At the r2SCAN level, an atomically thin sheet of FePd2O6 shows a workfunction of 7.22 eV.
At the LDA level, an In_Si center in Hf4SiN2 [Cmcm] (1 of 4 replaced) shows a density of states within about 0.4 eV of the Fermi energy of 0.391 states/eV per atom.
At the HSEsol level, the (0 1 0) monoclinic wolframite-type cupric tungstate surface [P2/c] (5.5 Å slab) (remark: not the ground state) shows an ionization energy of 8.31 eV.
According to PBEsol, Mg2CuInS4 [I-42m] has a K_0 of 66 GPa.
According to HSE06, a B_N center in AgNCO [R-3] (1 of 12 replaced) has a lattice parameter a of 16.09 Å, a c-axis lattice parameter of 5.803 Å, an average distance from the dopant site to its 2 nearest neighbors of 1.348 Å and a relative variation of the volume per atom of 0.606 %.
At the r2SCAN level, the (1 0 0) thorium chloride surface [I4_1/a] (9.7 Å slab) shows a calculated min. direct gap of 4.345 eV.
According to PET-OMAD-S (machine-learned potential), Ti7Sn4 [R-3m] (remark: without LO-TO splitting) has a maximum zone-center phonon frequency (no LO-TO splitting) of 273 cm-1.
At the SCAN level, a neutral Hf-on-Ir antisite in Hf2IrAl3 [R-3m] (24-atom cell) shows a density of states within about 0.4 eV of the Fermi energy of 0.696 states/eV per atom.